Calculated properties

Task: estimate the r2SCAN-L result for Ta2HfSi3C6 [P3m1].
Answer: E_form -0.06 eV per atom

Task: estimate the GGA-PBEsol result for CdZnGeSe4 [I-4] (remark: without LO-TO splitting).
Answer: ω_max(Γ) 276 cm^-1

Task: estimate the MACE-MPA-0 (machine-learned potential) result for anti-ReO3 copper nitride ([111] axis strained uniaxially by +1.5%).
Answer: E_strained − E_unstrained 0.590 meV atom⁻¹ and uniaxial tensile stress (negative in compression) 0.950 GPa

Q: What does LDA give for ordered Sr0.5Ca0.5O [I4_1/amd] (remark: doubtful: it includes the strain energy of another functional's geometry)?
A: The E_form is -3.17 eV per atom.